Calculated properties

Q: What does r²SCAN give for ScRhPdSn (space group F-43m)?
A: The colour CIELAB (L*) is 68, the colour CIELAB (a*) is 0.00, the colour CIELAB (b*) is -4 and the colour CIELAB (C*) is 4.

Task: estimate the r2SCAN+rVV10 result for calcium lanthanum selenide (CaLaSe<sub>2</sub>) (space group I4<sub>1</sub>/amd, tetragonal).
Answer: colour CIELAB (L*) 42, colour CIELAB (a*) 9, colour CIELAB (b*) 7 and colour CIELAB (C*) 12